Calculated properties

PBEsol run on triclinic HgGe2O5 in P-1 finished: hole effective mass m_h* harmonically averaged over directions = 2.907 m_e
mBJ run on tetragonal ordered Ga0.2Al0.8N in I4/m, -4.5% [100] uniaxial strain finished: hole effective mass m_h* harmonically averaged over directions = 0.653 m_e
PBEsol run on γ-Ge3N4 in Fd-3m, ε_biax = -1.6% in the (110) plane finished: hole effective mass m_h* harmonically averaged over directions = 0.892 m_e, median photon energy of the optical transitions = 7.839 eV, strain energy = 9.416 meV/atom, mean in-plane stress (negative in compression) = -9.368 GPa
PBEsol run on Li3AsO4 in P-43n, -3% biaxial strain in the (001) plane finished: hole effective mass m_h* harmonically averaged over directions = 1.663 m_e, median photon energy of the optical transitions = 9.784 eV, strain energy = 10.06 meV/atom, mean in-plane stress (negative in compression) = -5.115 GPa
r2SCAN+rVV10 run on monoclinic Al2Se5 in C2/m finished: hole effective mass m_h* harmonically averaged over directions = 0.807 m_e
rev-vdW-DF2 run on C2BrNO in P-1, on the lattice of C2ClNO (remark: doubtful) finished: hole effective mass m_h* harmonically averaged over directions = 3.082 m_e
LDA run on C16H10CdN4O2 in P-1 finished: hole effective mass m_h* harmonically averaged over directions = 2.510 m_e
LDA run on rhombohedral ordered Sn0.5Ge0.5Sc2S4 in R3m, in the unit cell of SnGeSc4Se8 finished: hole effective mass m_h* harmonically averaged over directions = 1.245 m_e
r2SCAN+D3(BJ) run on triclinic C8H12P4 in P-1, 3 GPa (remark: doubtful) finished: hole effective mass m_h* harmonically averaged over directions = 1.124 m_e
r2SCAN+D3(BJ) run on triclinic C16H8N2 in P-1 finished: hole effective mass m_h* harmonically averaged over directions = 2.962 m_e
PBEsol run on orthorhombic PbMg2ZnTe4 in Pmm2 finished: hole effective mass m_h* harmonically averaged over directions = 0.500 m_e
vdW-DF3-opt1 run on monoclinic Y4Hf3Ge3O18 in Cm (remark: doubtful) finished: hole effective mass m_h* harmonically averaged over directions = 1.560 m_e
r²SCAN run on tetragonal LiGaGeO4 in I-4 (remark: doubtful) finished: hole effective mass m_h* harmonically averaged over directions = 4.850 m_e
r²SCAN run on rhombohedral Al6TeO12 in R-3 finished: hole effective mass m_h* harmonically averaged over directions = 1.162 m_e
r2SCAN+rVV10 run on rhombohedral SnPb4Se4Te in R3m (remark: doubtful) finished: hole effective mass m_h* harmonically averaged over directions = 0.108 m_e
r2SCAN+D3(BJ) run on triclinic C16H4F10N4 in P-1, 2 GPa (remark: doubtful) finished: hole effective mass m_h* harmonically averaged over directions = 2.202 m_e
r²SCAN run on triclinic Mg2Hg4Se5S in P1 finished: hole effective mass m_h* harmonically averaged over directions = 0.182 m_e
SCAN run on tetragonal Ba4Zr3O10 in I4/mmm (remark: doubtful) finished: hole effective mass m_h* harmonically averaged over directions = 1.488 m_e
OFR2 run on SnHf2S2Se4 in P3m1 finished: hole effective mass m_h* harmonically averaged over directions = 0.292 m_e
PBEsol run on trigonal CsLiZrF6 in P312, (0001) biaxial strain, ε_∥ = +3%, ε_⊥ = 0 finished: hole effective mass m_h* harmonically averaged over directions = 2.953 m_e, strain energy = 5.558 meV/atom, mean in-plane stress (negative in compression) = 1.519 GPa
r2SCAN+rVV10 run on Si2CN4 in Aea2, -0.5% uniaxial strain along [010] (remark: doubtful) finished: hole effective mass m_h* harmonically averaged over directions = 2.111 m_e
LDA run on tetragonal AgSc4AlSe8 in P-42m, +2.4% [100] uniaxial strain finished: hole effective mass m_h* harmonically averaged over directions = 1.387 m_e
LDA run on monoclinic GaNF in C2/m finished: hole effective mass m_h* harmonically averaged over directions = 1.735 m_e
MS2 run on monoclinic ordered WS0.75Se1.25 in Pm, ε_biax = -0.8% in the (001) plane finished: hole effective mass m_h* harmonically averaged over directions = 0.833 m_e
rVV10 run on monoclinic C10H6Tl2F4N4 in C2/m, 3 GPa (remark: doubtful) finished: hole effective mass m_h* harmonically averaged over directions = 2.206 m_e
r2SCAN+D3(BJ) run on rhombohedral ordered Sc2Se1.5Te1.5 in R-3m finished: hole effective mass m_h* harmonically averaged over directions = 0.332 m_e
PBEsol run on trigonal ordered Ba0.5Sr0.5PtO3 in P3m1 finished: hole effective mass m_h* harmonically averaged over directions = 2.310 m_e
r2SCAN+D3(BJ) run on bismuthinite (Bi2S3) in Pnma, -3% uniaxial strain along [001], other dimensions held finished: hole effective mass m_h* harmonically averaged over directions = 0.821 m_e, strain energy = 5.432 meV/atom, uniaxial normal stress (compression negative) = -2.351 GPa
PBEsol run on orthorhombic Ba2ZnO3 in Immm finished: hole effective mass m_h* harmonically averaged over directions = 1.456 m_e
r²SCAN run on trigonal ordered In0.5Ga0.5P in P3m1, ε_biax = +1.5% in the (0001) plane finished: hole effective mass m_h* harmonically averaged over directions = 0.257 m_e, strain energy = 4.942 meV/atom, mean in-plane stress (negative in compression) = 2.343 GPa
rev-vdW-DF2 run on SiTe in Cmc21, +1.5% uniaxial strain along [001] (remark: doubtful) finished: hole effective mass m_h* harmonically averaged over directions = 0.347 m_e
r²SCAN run on tetragonal BiGa2AlN4 in I-4 finished: hole effective mass m_h* harmonically averaged over directions = 1.194 m_e